| Crystal | System | Method | Remark | ⁶⁷Zn quadrupole coupling constant (C_Q) [MHz] |
|---|---|---|---|---|
| amorphous InGaZnO4 (a-InGaZnO4) | Zn atom (bonded to 4 O at 1.88 to 2.23 Å), quenched structure 4, no defects | r2SCAN with semicore states | such values missed their lab check; a learned potential made the glass | 24.4 |
| amorphous In-Ga-Zn oxide (In:Ga:Zn = 1:1:4) | Zn atom (bonded to 4 O at 1.95 to 2.08 Å), defect-free, quenched sample 1 | LAK on r2SCAN geometries | such values missed their lab check; a learned potential made the glass | 20.0 |
| amorphous In-Ga-Zn oxide (In:Ga:Zn = 2:2:1) | Zn atom (bonded to 4 O at 1.94 to 2.10 Å), defect-free, quenched sample 1 | LAK on r2SCAN geometries | such values missed their lab check; a learned potential made the glass; the sign means little, as η is near 1 | -12.0 |
| a-In-Zn-O (cation ratio In:Zn = 1:2) | Zn atom (bonded to 4 O at 1.96 to 2.00 Å) (the 3rd highest in coupling of 3 such), quenched structure 1, no defects | HSE06 on r2SCAN geometries | such values missed their lab check; a learned potential made the glass | 7.7 |